We ran r2SCAN on Ge on Zr's site next to Si on Zr's site in monoclinic ZrO2 [P21/c] (charge -2, C1 symmetry, atom: the defect's Si, with 4 O as neighbours) (remark: the structure may be metastable in r2SCAN) and found that its largest principal self-force constant with all other atoms frozen is 48.2 eV/Å², its middle eigenvalue of the on-site force-constant matrix with all other atoms held fixed is 41.6 eV/Å² and its smallest eigenvalue of the on-site force-constant matrix with all other atoms held fixed is 30.4 eV/Å².
We ran r2SCAN on a pair made of a Be-for-Al substitution and a Ti-for-Al substitution in wurtzite AlN (charge +1, Cs symmetry, atom: the defect's Be, with 3 N as neighbours) and found that its largest principal self-force constant with all other atoms frozen is 14.8 eV/Å², its middle eigenvalue of the on-site force-constant matrix with all other atoms held fixed is 11.4 eV/Å² and its smallest eigenvalue of the on-site force-constant matrix with all other atoms held fixed is 6.77 eV/Å².